First-principles data

formula & system & method & remark & solution energy (taking up bixbyite Y2O3 and giving off monoclinic HfO2) [eV per Y] & change on doping in the vacuum-level step (face near the dopants minus far face) [eV] \\
\hline
a free-standing (-111) film of 6 cation layers cut from monoclinic (P21/c) HfO2 & bare, doped with 2 Y for Hf and 1 O vacancy per 44 Å² cell, dopants in the outermost cation layer & LDA on r2SCAN+rVV10 geometries & not checked against measurements & -0.434 & -1.10 \\